* Y4RuTe3 (Cmmm): r2SCAN+rVV10 resistivity × MFP, worst axis 38.6 ×10⁻¹⁶ Ω m²
* monoclinic PSe$_{3}$Zr$_{3}$ (P2$_{1}$/m): r2SCAN resistivity × MFP, worst axis 149 ×10⁻¹⁶ Ω m²
* Sr2Pt6SnSi (C2/m): r2SCAN resistivity × MFP, worst axis 36.3 ×10⁻¹⁶ Ω m²
* tetragonal Pd$_{2}$SrZn$_{4}$ (P4$_{2}$/mnm): r2SCAN resistivity × MFP, worst axis 17.2 ×10⁻¹⁶ Ω m²
* tetragonal CrMo$_{3}$W$_{4}$ (P4/mmm): r2SCAN resistivity × MFP, worst axis 10.4 ×10⁻¹⁶ Ω m², degree of transport spin polarisation -13 %
* trigonal C$_{2}$Ge$_{2}$TaTi$_{3}$ (P3m1): r2SCAN resistivity × MFP, worst axis 20.5 ×10⁻¹⁶ Ω m²
* tetragonal Au$_{2}$CuLi (P4/mmm): r2SCAN resistivity × MFP, worst axis 14.1 ×10⁻¹⁶ Ω m²
* BaMgAlGe2 (I-4m2): r2SCAN resistivity × MFP, worst axis 33.2 ×10⁻¹⁶ Ω m²
* PtIn6Bi2 (P-62m): r2SCAN+rVV10 resistivity × MFP, worst axis 20.5 ×10⁻¹⁶ Ω m²
* tetragonal Ga$_{2}$Pd$_{4}$Sr (P4$_{2}$/mnm): r2SCAN resistivity × MFP, worst axis 18.2 ×10⁻¹⁶ Ω m²
* orthorhombic In$_{3}$La$_{4}$Sn (Pmm2): r2SCAN resistivity × MFP, worst axis 69.0 ×10⁻¹⁶ Ω m², degree of transport spin polarisation 40 %
* hexagonal GaPdPu (P6$_{3}$/mmc): r2SCAN resistivity × MFP, worst axis 39.8 ×10⁻¹⁶ Ω m²
* hexagonal C$_{2}$SbSc$_{4}$Zn (P-6m2): r2SCAN resistivity × MFP, worst axis 156 ×10⁻¹⁶ Ω m², degree of transport spin polarisation -5 %
* HfZrTiPd4As4 (Pm): r2SCAN resistivity × MFP, worst axis 206 ×10⁻¹⁶ Ω m²
* orthorhombic CaRuZn$_{3}$ (Cmcm): r2SCAN resistivity × MFP, worst axis 19.8 ×10⁻¹⁶ Ω m²
* monoclinic AlGa$_{2}$Zr$_{2}$ (C2/m): r2SCAN resistivity × MFP, worst axis 34.1 ×10⁻¹⁶ Ω m²
* orthorhombic AlScSi (Cmcm): r2SCAN resistivity × MFP, worst axis 28.9 ×10⁻¹⁶ Ω m²
* orthorhombic In$_{2}$PtYb (Cmcm): r2SCAN resistivity × MFP, worst axis 16.9 ×10⁻¹⁶ Ω m²
* tetragonal Ge$_{3}$LaPd$_{2}$ (I4/mmm): r2SCAN resistivity × MFP, worst axis 38.2 ×10⁻¹⁶ Ω m²
* tetragonal NbRu$_{5}$Zr$_{4}$ (P4/mmm): r2SCAN resistivity × MFP, worst axis 27.4 ×10⁻¹⁶ Ω m², degree of transport spin polarisation -2 %
* hexagonal Ga$_{4}$Ni$_{6}$Sr (P-6m2): r2SCAN resistivity × MFP, worst axis 17.2 ×10⁻¹⁶ Ω m²
* monoclinic As$_{4}$NiPd$_{3}$Ti$_{2}$Zr (Pm): r2SCAN resistivity × MFP, worst axis 183 ×10⁻¹⁶ Ω m²
* hexagonal AlHf$_{6}$Sn$_{2}$ (P-62m): r2SCAN resistivity × MFP, worst axis 50.0 ×10⁻¹⁶ Ω m²
* orthorhombic Ba$_{2}$N$_{2}$Sn (Cmce): r2SCAN resistivity × MFP, worst axis 912 ×10⁻¹⁶ Ω m²